Simulation summary

DFT (r2SCAN) gives the neutral K vacancy (10-fold site) in K₄W₂OCl₁₀ [I4/mmm] (periodic cell with 34 atoms) a mean outward displacement of first-shell atoms from the defect site of -0.010 Å and a max. displacement of host atoms of 0.134 Å.
r²SCAN+D3(BJ) gives ordered In₀.₂₅Ga₀.₇₅Se [Imm2] an a of 3.811 Å, a b-axis lattice constant of 32.58 Å and a cell parameter along the c axis of 6.617 Å.
hybrid DFT (HSE06) gives K₂BaMo₂O₈ [R-3m] a theoretical largest eigenvalue gap in the neighborhood of the Fermi level of 5.909 eV and a theoretical energy gap between occupied and unoccupied states of 5.909 eV.
DFT-PBEsol gives AgIn₃P₂Te₂ [P-4m2] an incompressibility of 54 GPa.
HISS gives Rb₂NaRhF₆ (110) [Fm-3m] (t_film = 9.0 Å) an E_vac − E_CBM of 2.33 eV.
rVV10 gives NbSnS₂Se₂ [P-1] a volume of 24.3 Å3/atom.
hybrid DFT (HSE06) gives clausthalite (PbSe) a theoretical largest eigenvalue gap in the neighborhood of the Fermi level of 0.830 eV and a theoretical energy gap between occupied and unoccupied states of 0.830 eV. Measurements on it find a band gap of 0.27 eV (cubic, 300 K).
DFT (r2SCAN) predicts that neutral K on the Rb site (next to 4 Bi, 3 Na and 4 Rb) in ordered Rb₁.₅K₀.₅NaBi [P3m1] (32-atom supercell, elemental reference states) has an E_form of -0.02 eV.
DFT (r2SCAN) gives an Ir dopant on a Mo site in β-MoSi₂ [P6₂22] (1 out of 9) an a of 4.582 Å, a cell parameter along the c axis of 6.592 Å, an average of the 10 shortest interatomic distances from the doping site of 2.633 Å and a per-atom volume change ΔV/V0 of 0.517 %.
SOGGA gives a (110)-oriented film of MnCoPtGa (~8 Å thick) a DOS near EF (about ±0.2 eV) of 0.618 states/eV per atom, a near-EF spin polarization of -10.25 % and a largest atomic spin magnetic moment of 3.690 μ_B.
SevenNet-l3i5+D3(BJ) (machine-learned potential) gives TeP₂O₆F₂ [P-3] (remark: without LO-TO splitting) a highest optical phonon frequency at Γ of 998 cm^-1.
DFT (r2SCAN) predicts that Pt₃Al [Pm-3m] has a volume of 14.7 Å3/atom.
hybrid DFT (HSE06) predicts that Zn₂AgF₅ [Cmcm] has a theoretical bandgap energy of 3.51 eV.
LAK predicts that Mo₃B₄ [Immm] (remark: doubtful: it includes the strain energy of another functional's geometry) has a heat of formation of -0.40 eV atom⁻¹.
r²SCAN+SOC gives Pb substituting for Cu in Pt7Cu [Fm-3m] (1 in 4) (remark: doubtful) an energy of substitution of 0.54 eV.
HISS predicts that InZnVF₆ (11-20) [P312] (t_film = 5.3 Å) has a theoretical bandgap energy of 4.77 eV.
HSEsol predicts that the (11-20) surface of rhombohedral BaBiO3 [R-3] (6.2 Å film) has a theoretical bandgap energy of 2.01 eV.
hybrid DFT (HSE06) gives a P dopant on a C site (site 1 of 2) in Zr₈Al₂C₃N₃ [P-3m1] (1 out of 9) a DOS near EF (about ±0.4 eV) of 0.252 states/eV per atom.
DFT (r2SCAN) predicts that Sc₄Ni₄Ga₃Si [P2/m] has an average distance between Ga and its 6 nearest neighbours of 2.521 Å and an average distance between Si and its 6 nearest neighbours of 2.459 Å.
SevenNet-0 (machine-learned potential) predicts that PdPt₃Ge₂ [Pmc2₁] (remark: doubtful: it relaxed to a cell whose proportions differ from the given one's by over 8%) has a heat of formation of -0.46 eV atom⁻¹.
TASK predicts that InGa3Te3S [P3m1] has a theoretical largest eigenvalue gap in the neighborhood of the Fermi level of 1.419 eV and a theoretical energy gap between occupied and unoccupied states of 1.419 eV.
SG4 gives a Te dopant on a S site (next to 1 Cd and 3 Hg) in ordered Mg₀.₁₂₅Cd₀.₁₂₅Hg₀.₇₅S [P-42m] (1 out of 16) a theoretical energy gap between occupied and unoccupied states of 0.000 eV.
PET-OMat-S (machine-learned potential) gives Sc5Pt4Zn [P4/mmm] a heat of formation of -1.06 eV atom⁻¹.
DFT (r2SCAN) predicts that the neutral S vacancy (next to 3 Co and 1 Mg) in ordered Mg₀.₅Zn₀.₅Co₂S₄ [F-43m] (periodic cell with 28 atoms) has a theoretical largest eigenvalue gap in the neighborhood of the Fermi level of 0.595 eV and a theoretical energy gap between occupied and unoccupied states of 0.595 eV.
DFT-PBEsol predicts that the (010) surface of RbBi2Br7 [P-1] (9.1 Å film) has a VBM depth below vacuum of 6.86 eV.
DFT-PBEsol gives ordered Mg₀.₂₅Cd₀.₂₅Zn₀.₅Te (11-20) [R3m] (t_film = 4.4 Å) an E_surf of 0.26 J/m².
DFT (r2SCAN) predicts that CoAg [P-3m1] has a heat of formation of 0.34 eV atom⁻¹.
DFT (r2SCAN) gives Al2AsP [P4/mmm] a theoretical density of 3.880 g cm⁻³, an average nearest-neighbor distance ⟨dNN⟩ of 2.575 Å, an average distance between As and its 6 nearest neighbours of 2.576 Å and an average distance between P and its 6 nearest neighbours of 2.576 Å.
DFT (LDA) gives ordered In₀.₂Ga₀.₂Al₀.₆As₀.₆Sb₀.₄ [C222] (remark: doubtful: it includes the strain energy of another functional's geometry) a formation energy referenced to the I-4m2 phases of Ga₂Al₃As₃Sb₂ and In₂Al₃As₃Sb₂ of -0.456 meV per atom.
r²SCAN+SOC predicts that the (100) surface of Ta2WB2 [P4/mbm] (18.2 Å film) has an E_surf of 3.94 J/m².
DFT (r2SCAN) gives a (001)-oriented film of NiFe₂Se₄ (thickness ≈ 10 Å, S substituted for the outermost Se) (remark: doubtful) a net magnetization of 0.65 μB per atom.
DFT (r2SCAN) gives Zr₂TiIr₂In₃ [Amm2] a heat of formation of -0.67 eV atom⁻¹.